We ran HSE06 on r2SCAN geometries on an O atom (bonded to 2 Ga and 1 Zn at 1.86 to 1.98 Å) in non-crystalline InGaZnO4 formed by cooling at 3 kelvin per picosecond (non-defective cell, melt-quench realization 4) (remark: such values missed their lab check; a learned potential made the glass) and found that its ¹⁷O quadrupolar coupling constant C_Q is 5.26 MHz.